DFT results

At the ωB97M-V//r2SCAN+rVV10 with a CCSD(T) cluster correction level, the reaction SiHCl(g) + H* → SiH2Cl* (insertion in a surface bond) at a surface Ge atom next to Si on H-terminated Si(001)-(2×1) (2.36 nm² cell) (remark: not checked against measurements) shows a reactant adsorption energy (negative if bound) of -0.76 eV and a reaction energy relative to the separated reactants of -2.52 eV.

According to r2SCAN with semicore states, an O atom (bonded to 1 Ga and 2 Zn at 1.80 to 2.02 Å) in amorphous GaZnO_x (Ga/Zn = 1/2) (defect-free, quenched sample 2) (remark: such values missed their lab check; a learned potential made the glass) has a nuclear quadrupole coupling constant C_Q of ¹⁷O of 5.02 MHz.